At the DFT-r2SCAN level, RbIrSbO$_{6}$ [P312] shows a magnetic moment of 0.0 μ_B/atom. At the DFT-r2SCAN level, Ba4RhPt [P21/c] shows a magnetic moment of 0.0 μ_B/atom.